Computed values

CaCo3Ge4O12 (space group C2) by PBE+U → maximum site-projected spin moment 2.750 μB
KMnH₃ (space group No. 221), magnetic moments reversed on every other (111) plane by DFT (PBE) → maximum site-projected spin moment 4.019 μB